Calculated properties

Q: What does r²SCAN give for an O atom (bonded to 1 In and 2 Ga; 3.25 Å from the defect) at an O vacancy holding one H (charge -1; as H on metal; the missing O was bonded to 1 In and 2 Ga; nearest metals Ga at 1.8 Å, In at 2.1 Å, Ga at 2.1 Å, Ga at 3.4 Å and Ga at 3.6 Å) in In-Ga-O in the amorphous phase (In:Ga at. ratio 1:5) (remark: not checked against measurements; a learned potential made the glass; metals trap two of the electrons, and in HSE06 such forms are almost never as stable as charge +1; without the cell's charged background, about 0.2 eV higher per unit of positive charge; with the core hole its sign may differ)?
A: The initial-state O 1s binding-energy shift (relative to its element's mean in the defect-free film) is -0.56 eV and the initial-state O 1s binding-energy shift (relative to the same atom without the defect) is 0.19 eV.